{"compound": "otherwise clean Ge(001)-2×1, strained by −1.5% in its plane", "system": "reaction SiH2Cl* → SiH2* + Cl* (decomposition of an adsorbed fragment; the group's Cl moves to a surface Ge atom that is three or more bonds from its site, and its Si atom bonds to a surface Ge atom that is two bonds from its site) at the two atoms of one dimer (Ge-SiH2Cl and Ge-Cl), 2.48 nm² cell", "method": "transition-state theory on RPBE//r2SCAN+rVV10", "remark": "r2SCAN+rVV10 missed its lab check on barriers; a state with two lone dangling bonds may have a lower, spin-polarized form; the reference surface relaxed to a lower form", "log10 of the rate constant in s⁻¹ at 300 °C": 1.9, "log10 of the rate constant in s⁻¹ at 400 °C": 3.5, "log10 of the rate constant in s⁻¹ at 500 °C": 4.7}
{"compound": "α-cristobalite SiO2(101) with 4.9 single silanols per nm²", "system": "reaction O-In(NMe2)2* + H2O → O-In(NMe2)(OH)* + HNMe2 (co-reactant's ligand exchange; following O-H* + In(NMe2)3 → O-In(NMe2)2* + HNMe2; the grafted In is bonded to one O and one OH of the surface), 1.63 nm² cell", "method": "transition-state theory on HSE06-D3(BJ)//r2SCAN+rVV10", "remark": "r2SCAN+rVV10 missed its lab check on barriers; a barrierless path may exist; a lower path may exist; the products lie above the transition state; the starting surface has a lower form", "decadic logarithm of the unimolecular rate constant (s⁻¹) for reaction of the adsorbed complex at 100 °C": 10.0, "decadic logarithm of the unimolecular rate constant (s⁻¹) for reaction of the adsorbed complex at 200 °C": 10.6, "decadic logarithm of the unimolecular rate constant (s⁻¹) for reaction of the adsorbed complex at 300 °C": 11.0, "decadic logarithm of the unimolecular rate constant (s⁻¹) for reaction of the adsorbed complex at 400 °C": 11.3}
{"compound": "silicon (110) passivated with hydrogen except at the sites involved", "system": "reaction Ge2H5* + H* → GeH2* + GeH4(g) (elimination from an adsorbed fragment; the group's GeH3 leaves with the other site's H, and its Ge atom bonds to that site) at two bonded surface atoms (Ge-Ge2H5 and Ge-H), 1.25 nm² cell", "method": "transition-state theory on HSE06-D3(BJ)//r2SCAN+rVV10 with a ωB97M-V cluster correction", "remark": "not checked against measurements; the saddle may be that of another motion; this method's largest rise lies between other states", "log₁₀(k/s⁻¹) for barrier crossing at 400 °C": -2.5, "log₁₀(k/s⁻¹) for barrier crossing at 600 °C": 1.5, "log₁₀(k/s⁻¹) for barrier crossing at 800 °C": 3.9, "log₁₀(k/s⁻¹) for barrier crossing at 1000 °C": 5.6}
{"compound": "β-Si₃N₄(0001) functionalized with 6.0 NH₂ and 6.0 NH per square nanometer", "system": "reaction N-GaEt2* + N2H4 → N-GaEt(NHNH2)* + C2H6 (co-reactant's ligand exchange; following N-H* + GaEt3 → N-GaEt2* + C2H6; the grafted Ga is bonded to one N and one NH2 of the surface), 1.50 nm² cell", "method": "transition-state theory on r2SCAN+rVV10", "remark": "this method missed its lab check on barriers", "decadic logarithm of the unimolecular rate constant (s⁻¹) for reaction of the adsorbed complex at 100 °C": -8.1, "decadic logarithm of the unimolecular rate constant (s⁻¹) for reaction of the adsorbed complex at 200 °C": -3.6, "decadic logarithm of the unimolecular rate constant (s⁻¹) for reaction of the adsorbed complex at 300 °C": -0.6, "decadic logarithm of the unimolecular rate constant (s⁻¹) for reaction of the adsorbed complex at 400 °C": 1.5}
{"compound": "otherwise H-saturated Si(001)(2×1)", "system": "reaction Si4H10(g) → Si2H5* + Si2H5* (dissociative adsorption) at the two atoms of one dimer (bare Si and bare Si), 2.36 nm² cell", "method": "transition-state theory on r2SCAN+rVV10", "remark": "this method missed its lab check on barriers; a lower path may exist", "log k (base 10, s⁻¹) referenced to the adsorbed state, T = 800 °C": 10.7, "log k (base 10, s⁻¹) referenced to the adsorbed state, T = 1000 °C": 11.1}
{"compound": "hydroxylated alpha-Al₂O₃ (0001) surface with 15.3 bridging OH groups per square nanometre", "system": "reaction O-H* + Mn(EtCp)2 → O-Mn(EtCp)* + EtCpH (first ligand exchange), 1.37 nm² cell", "method": "transition-state theory on ωB97M-V//r2SCAN+rVV10", "remark": "r2SCAN+rVV10 missed its lab check on barriers; crowded by its periodic images", "log k (base 10, s⁻¹) referenced to the adsorbed state, T = 100 °C": -0.9, "log k (base 10, s⁻¹) referenced to the adsorbed state, T = 200 °C": 2.1, "log k (base 10, s⁻¹) referenced to the adsorbed state, T = 300 °C": 4.0, "log k (base 10, s⁻¹) referenced to the adsorbed state, T = 400 °C": 5.4}
{"compound": "clean InN(0001)-2×2 with In adatoms", "system": "reaction NH2N(CH3)2(g) → NH2* + N(CH3)2* (dissociative adsorption; NH2 goes to the In rest atom and N(CH3)2 to the In adatom) at an adatom and the nearest rest atom (bare In and bare In), 1.30 nm² cell", "method": "transition-state theory on HSE06-D3(BJ)//r2SCAN+rVV10", "remark": "r2SCAN+rVV10 missed its lab check on barriers; its electronic state is in doubt; the surface has already gained unpaired spins", "log k (base 10, s⁻¹) referenced to the adsorbed state, T = 400 °C": 5.7, "log k (base 10, s⁻¹) referenced to the adsorbed state, T = 550 °C": 7.2, "log k (base 10, s⁻¹) referenced to the adsorbed state, T = 700 °C": 8.2}